compound	symmetry	case	functional	calculated band gap E_g [eV]	expt.
ZrFe2Si2	I4/mmm	-	PBEsol	0.0	-
tetragonal MoAu2Ag intermetallic	P4/mmm	-	HSE06	0.0	-
LiMgPdSn-type MnCoNiAl	-	-	WC	0.0	-
tetragonal cadmium diarsenide	I4_122	ε_[110] = -1.5%, uniaxial	DD-r2SCANH	0.9	unstrained CdAs2 (I4122): band gap 1.0 eV (approximate value, crystalline)